| Compound | Space group | System | Method | Remark | Result |
|---|---|---|---|---|---|
| PdPt2Sb2 | R-3m, no. 166 | uniaxial ε_[11-20] = +2%, ε⊥ = 0 | SG4 | - | density of states within about 0.2 eV of the Fermi level 0.374 states/eV per atom; energy relative to the unstrained cell 4.277 meV/atom; uniaxial stress, positive in tension 3.429 GPa |
| K2MgCoH6 | P-3m1, no. 164 | under 10 GPa pressure | r²SCAN+rVV10 | - | volume 10.5 Å³/atom |
| Mg8SeTe7 | Pmm2, no. 25 | +1.5% uniaxial strain parallel to [010] | r2SCAN | - | calculated band gap 2.79 eV |
| MgCd3Hf4N8 | C2 | - | revTPSS | doubtful: it includes the strain energy of another functional's geometry | formation energy -0.85 eV/atom |